Calculated properties

compound  space group  system  method  remark  result
amorphous In-Ga oxide (In:Ga = 1:1)  -  Ga atom (bonded to 5 O at 1.82 to 2.10 Å), defect-free, quenched sample 6  HSE06 on r2SCAN geometries  such values missed their lab check; a learned potential made the glass  quadrupole coupling C_Q of ⁷¹Ga -17.2 MHz
Si2Cl6* splitting into 2 SiCl3* on Si-terminated CoSi2(111) precovered with 8.1 Cl per nm²  -  1.12 nm² cell  harmonic transition-state theory on optB88-vdW//rev-vdW-DF2  the same calculation in rev-vdW-DF2 missed its lab check on clean surfaces' barriers; the barrier may be too high, as the path starts above the reactants' lowest state; the layer rearranges into a higher form than its reference, and a lower one may exist; only an estimate, as no saddle converged; may be too fast, as any rise to the separated fragments isn't counted; further bonds break past the saddle  log10 of the reaction probability per collision from the gas (300 °C, if the layer doesn't block it) -52.6
gas-phase oxidative addition Rh(EtCp) + SiH2Cl2 → RhH(SiHCl2)(EtCp)  -  -  ωB97X-D3(BJ)  -  Hirshfeld charge on the Rh in the first reactant 0.23 e; Si-H distance (reacting bond in the second reactant) 1.47 Å; Si-H Mayer bond order (reacting bond in the second reactant) 0.94; Hirshfeld charge on the Si in the second reactant 0.35 e
4H-SiC  -  complex of substitutional titanium on the silicon site and substitutional beryllium on the silicon site, 4H polytype, charge 0, spin 1, on the hexagonal site of Si and the quasi-cubic site of Si, about Cs symmetry, nucleus: C with 1 Be at 1.79 Å, 2 Si at 1.85 Å and 1 Ti at 2.01 Å, 3.03 Å from the atom with the most spin  r2SCAN on HSE06 geometries  in a test radical the isotropic part was over 25% off the all-electron value  isotropic ¹³C hyperfine coupling a 25.9 MHz; axial ¹³C hyperfine coupling b (A∥ = a + 2b) 11.8 MHz
a Ga vacancy near the interface of SiO2 on GaN(1-100)  -  6.2 Å into the GaN from interface 2, at a site bonded to 4 N  HSE  one site in one model; a metastable level; a broken-symmetry spin state; this method missed its lab check  transition level above valence band of GaN (+1/0) 0.72 eV; transition level below conduction band of GaN (+1/0) 2.49 eV; transition level above valence band of amorphous SiO2 (+1/0) 1.99 eV; transition level below conduction band of amorphous SiO2 (+1/0) 5.49 eV
hexagonal La2O3  P-3m1  complex of an oxygen vacancy and substitutional zirconium on the lanthanum site, charge -2, spin 3/2, on the O site with 4 La at a mean 2.39 Å, about C3v symmetry, nucleus: La with 6 O at 2.39 to 2.99 Å, with the most spin, mean of 3 alike  HSE  -  net spin on the atom (in its Voronoi cell) 0.453 electrons; net s spin on the atom (in its PAW sphere) 0.006 electrons; net p spin on the atom (in its PAW sphere) 0.020 electrons; net d spin on the atom (in its PAW sphere) 0.163 electrons; net f spin on the atom (in its PAW sphere) 0.023 electrons
the reaction Sc(Me-amd)3* → Sc(CH3NC(CH3)NCH2)(Me-amd)2* + H* on Al/Sc-terminated Al3Sc(111) precovered with 2.0 Me-amd per nm²  -  2.03 nm² cell, Me-amd: N,N'-dimethylacetamidinate  harmonic transition-state theory on optB88-vdW//rev-vdW-DF2  the same calculation in rev-vdW-DF2 missed its lab check on clean surfaces' barriers; the layer rearranges into a higher form than its reference, and a lower one may exist; may be too fast, as any rise to the separated fragments isn't counted  log10 of the forward rate constant in s⁻¹ (200 °C) 0.5; log10 of the forward rate constant in s⁻¹ (300 °C) 1.9; log10 of the forward rate constant in s⁻¹ (400 °C) 2.9
rutile SnO2  P4_2/mnm  substitutional mercury on the tin site, in its lowest form at each charge  HSE  not checked against measurements  relaxation volume (charge +1, Fermi level at the valence band top) 1.0 Å³; relaxation volume (charge +1, Fermi level at the conduction band bottom) 9.8 Å³
ordered PbZr0.5Ti0.5O3  R3m  substitutional gold on the zirconium site  DD-RSH-CAM  spin-orbit coupling matters here, and is left out; less sure for a partly filled d or f shell; a charge may not be stable  transition level above valence band (-1/-2) 1.17 eV; transition level below conduction band (-1/-2) 3.24 eV; transition level above valence band (-2/-3) 1.37 eV; transition level below conduction band (-2/-3) 3.04 eV
a shorted capacitor of wurtzite Al0.67Sc0.33N (0001) between W(110) electrodes  -  8 cation planes thick, ordered alloy with zigzag chains of the rarer cation, bcc W strained to fit the film, abrupt single-domain model, with 2/3 N added for each outermost cation at its top interface, at the bottom electrode  RPBE on r2SCAN+rVV10 geometries  the same calculation in r2SCAN+rVV10 missed its lab check; an electrode reconstructed; includes any change in the interface's bonding  change in the electron barrier on polarization switching (pointing away from the electrode minus toward it) -0.47 eV
Ir  Fm-3m  substitutional calcium atom  PBEsol on r2SCAN geometries  not checked against measurements  solution energy (against bulk Ca) 0.69 eV
w-AlN  -  complex of substitutional hafnium on the aluminum site and substitutional germanium on the aluminum site, charge -2  r²SCAN  -  Bader charge of N (one atom 3.1 Å from the defect's centre) -2.23 e; Bader charge of Al (mean over 2 atoms 3.3 Å from the defect's centre) 2.41 e; Bader charge of N (one atom 3.4 Å from the defect's centre) -2.30 e; Bader charge of Al (one atom 3.7 Å from the defect's centre) 2.44 e; Bader charge of N (one atom 4.2 Å from the defect's centre) -2.41 e; Bader charge of N (one atom 4.3 Å from the defect's centre) -2.40 e
In-Ga-Zn oxide (amorphous, 3:2:1 metal atomic ratio)  -  Ga atom (neighbours O at 1.83, 1.83 and 1.84 Å; H at 1.57 Å; nearest metal Ga at 2.96 Å; 1.57 Å from the defect) at interstitial H (charge -1; as H on metal; nearest metals Ga at 1.6 Å, Zn at 1.8 Å, Ga at 2.9 Å, Ga at 3.2 Å and In at 3.4 Å)  HSE06 ΔSCF on r2SCAN geometries  not checked against measurements; a learned potential made the glass; usually not the lowest form at this charge; without the cell's charged background, about 0.2 eV higher per unit of positive charge  core-level Ga 2p binding-energy shift (relative to its element's mean in the defect-free film) -0.18 eV
the reaction CH3OH* → CH2OH* + H* on Mo(110) precovered with 2.3 (EtCp) per nm²  -  1.75 nm² cell  rev-vdW-DF2  this method missed its lab check on clean surfaces' barriers; any barrier to entering the layer is left out  energy of the transition state relative to the gas-phase reactant 0.27 eV
α-quartz SiO2  P3_221  complex of substitutional magnesium on the silicon site and substitutional magnesium on the silicon site, charge -1, spin 1/2, about C1 symmetry, nucleus: Si with 4 O at 1.60 to 1.61 Å, 6.6 Å from the atom with the most spin  HSE  the isotropic part lacks core polarization  isotropic ²⁹Si hyperfine coupling a -0.49 MHz; axial ²⁹Si hyperfine coupling b (A∥ = a + 2b) -0.09 MHz
bare GaN(10-10)  -  surface Ga atom (bonded to 3 N, and to Cl of the adsorbate; 0.1 Å above the adsorbate-free surface's top heavy atom) beside reacted Cl2 (split into Cl (on N) and Cl (on Ga)), coverage 1.01 per nm²  r2SCAN ΔSCF on r2SCAN+rVV10 geometries  its lab check passed, but had no case like this; other products may be lower  core-level Ga 2p3/2 binding-energy shift (relative to the substrate's own line) 0.74 eV; initial-state part of the Ga 2p3/2 shift (relative to the substrate's own line) 0.50 eV; final-state (screening) part of the Ga 2p3/2 shift (relative to the substrate's own line) 0.24 eV
Ni2Si  Pnma  Li on Ni's site, the lowest of the inequivalent sites  r²SCAN  -  Bader charge of Li 0.83 e; magnetic moment of Li 0 μB; relaxation volume 1.5 Å³; shortest Li-Ni distance 2.43 Å; shortest Li-Si distance 2.44 Å
β-phase Si3N4 (0001) surface with areal densities of 6.0 NH2/nm² and 6.0 NH/nm²  -  band of the symmetric N-H stretch of hydrogen-bonded NH2 bonded to Hf and Si (one mode per cell) at the reacting site before the step N-H* + N-HfCl3* → (N)2HfCl2* + HCl (earlier: HfCl4 binds at N-H and loses Cl as HCl), 1.5 nm² cell  r2SCAN+rVV10  such values missed their lab check in r2SCAN+rVV10  harmonic wavenumber 3378 cm-1; harmonic wavenumber with D in place of H 2446 cm-1
In-Ga-Zn oxide (amorphous, 2:3:1 metal atomic ratio)  -  Zn atom (bonded to 3 O; to 4 O without the defect; 1.77 Å from the defect) at an O vacancy with one H 3.0 Å away (charge -1; as H on metal; the missing O was bonded to 2 Ga and 1 Zn; the metals nearest to the vacant site are Zn at 1.8 Å, In at 2.0 Å, In at 2.5 Å, Ga at 3.3 Å and Ga at 3.5 Å)  HSE06 on r2SCAN geometries  such values missed their lab check; a learned potential made the glass; metals trap two of the electrons, and in HSE06 such forms are almost never as stable as charge +1; includes a lasting rearrangement of the glass  quadrupole coupling C_Q of ⁶⁷Zn 25.0 MHz
In-Ga-Zn oxide (amorphous, 2:1:2 metal atomic ratio)  -  O atom (bonded to 1 In and 3 Zn; 3.33 Å from the defect) at an O vacancy (charge +2; the missing O was bonded to 2 In and 1 Ga; nearest metals Ga at 2.0 Å, In at 2.4 Å, In at 2.4 Å, Zn at 3.1 Å and Ga at 3.3 Å)  r²SCAN  not checked against measurements; a learned potential made the glass; without the cell's charged background, about 0.2 eV higher per unit of positive charge; with the core hole its sign may differ  initial-state O 1s binding-energy shift (relative to its element's mean in the defect-free film) 0.71 eV; initial-state O 1s binding-energy shift (relative to the same atom without the defect) 0.28 eV
gaseous ZnMe(hmds)  -  name: (bis(trimethylsilyl)amido)(methyl)zinc  binary-encounter-Bethe (BEB) theory on Hartree-Fock orbitals with an ωB97M-V threshold  this method missed its lab check  peak total electron-impact ionization cross section 30.9 Å²
gaseous Sn(NEtMe)4  -  name: tetrakis(ethylmethylamido)tin  G0W0@ωB97X-D3(BJ)//ωB97X-D3(BJ)  -  binding energy of occupied level 1 (counted from the highest, with levels of like energy grouped) 7.7 eV
ordered Ga0.5Al0.5Sb  P-4m2  substitutional ruthenium on the gallium site, an ordered alloy  DD-RSH-CAM  -  distance from the Ru atom to its nearest neighbour, Sb (charge -2) 2.61 Å; displacement of the Ru atom from the lattice site (charge -2) 0.01 Å
a C dangling bond (backed by three Si) with added Cl near the interface of Al2O3 on 4H-SiC(0001)  -  1.0 Å into the 4H-SiC from interface 2, the C face, (000-1), of 4H-SiC against Al2O3  HSE  one site in one model; involves a charge that breaks a bond of the interface's own  net spin moment (charge state -2) 0.00 μB; length of the Cl atom's shortest bond, to C (charge state -2) 1.789 Å; intrinsic atomic orbital (IAO) charge of the Cl atom (charge state -2) 0.13 e
a bilayer of WSSe (Se-W-S from the bottom) on WSSe (S-W-Se from the bottom) sliding from AbA BcB to AbA CaC stacking  -  at +2% biaxial strain, sites lettered from the bottom, anions in capitals  LDA  the same calculation in r2SCAN+rVV10 missed its lab check  width of a shear domain wall (Frenkel-Kontorova model) 3.77 nm
As dangling bond with mixed Al/Ga/In back bonds (one of each) near the As-terminated In0.5Ga0.5As(001)/Al2O3 interface  -  1.1 Å into the In0.5Ga0.5As from interface 1, the upper As-terminated (001) face of In0.5Ga0.5As against Al2O3, total charge 0, reaction: As-H + H2O → As-OH + H2  r2SCAN+rVV10  one path at one site in one model; an end point may not be fully relaxed; may include a change elsewhere in the stack; not checked against measurements  energy of the initial state relative to the neutral passivated site alone and H2O in the gas -0.17 eV
uncovered Cu(100) surface  -  reaction MoCl5 → MoCl4* + Cl* (dissociative adsorption), 1.01 nm² cell  transition-state theory on RPBE//r2SCAN+rVV10  r2SCAN+rVV10 missed its lab check on barriers; the saddle may be that of another motion  log10 of the rate constant of crossing the barrier in s⁻¹ (from the adsorbed state, 100 °C) 10.3; log10 of the rate constant of crossing the barrier in s⁻¹ (from the adsorbed state, 200 °C) 10.9; log10 of the rate constant of crossing the barrier in s⁻¹ (from the adsorbed state, 300 °C) 11.2; log10 of the rate constant of crossing the barrier in s⁻¹ (from the adsorbed state, 400 °C) 11.5
aqueous conversion of [MoO(C2H6O7P2)(OH)(H2O)2] (distorted octahedral, doublet, ligand bound by 2 phosphoryl O, protonated at alcohol O and phosphoryl O ×2) to [MoO(C2H6O7P2)(OH)(H2O)] (trigonal bipyramidal, doublet, ligand bound by 2 phosphoryl O, protonated at alcohol O and phosphoryl O ×2)  -  balanced by liquid water; ligand, in any protonation state: 1-hydroxyethane-1,1-diphosphonate  r2SCAN-D4/SMD//B3LYP-D4 with no outer waters  not checked against measurements  standard Gibbs energy change at 25 °C -4.4 kJ/mol
InGaZnO4  -  primary O recoil, layered, Ga/Zn-ordered structure, axes b < a < c, bonded to 3 In and 1 Zn, 182-atom cell at 0 K, kicked along [0.54 -0.85 1], 38° from pointing at a bonded neighbour, on a line that passes 0.7 Å from the O atom 4.7 Å ahead, one trajectory after a recoil of 18.8 eV  r2SCAN molecular dynamics  may be off, as a trajectory didn't conserve energy well  potential energy over the perfect crystal's (at 314.1 fs) 10.67 eV; potential energy over the perfect crystal's (at 467.85 fs) 9.57 eV
additional silver atom in the amorphous HfSiO4 matrix  -  charge 0, mean over cells' lowest sites  PBEsol on r2SCAN geometries  not checked against measurements; a learned potential made the glass; an electronic state is unsure  solution energy (against bulk Ag) 2.35 eV; solution energy (against a free Ag atom) -0.74 eV
baddeleyite (ZrO2)  -  complex of a hydrogen interstitial and substitutional calcium on the zirconium site, charge 0, spin 1/2, about C1 symmetry, nucleus: Zr with 7 O at 2.05 to 2.32 Å, 2.14 Å from the atom with the most spin  DD-PBE0 on HSE06 geometries  this charge is never the stable one; the isotropic part is numerically unsure by about 3 MHz; the isotropic part lacks core polarization  isotropic ⁹¹Zr hyperfine coupling a 9.14 MHz
antiferrodistortive SrTiO3  -  substitutional silver on the titanium site, charge -2, spin 1/2, about Ci symmetry, nucleus: O with 1 Ti at 1.76 Å, 1 Ag at 2.24 Å and 3 Sr at 2.50 to 3.01 Å, 2.24 Å from the atom with the most spin, mean of 2 alike  r2SCAN on HSE06 geometries  some of the distortion may be the host's own  quadrupole coupling eQVzz/h of ¹⁷O -1.07 MHz; net spin on the atom (in its Voronoi cell) 0.011 electrons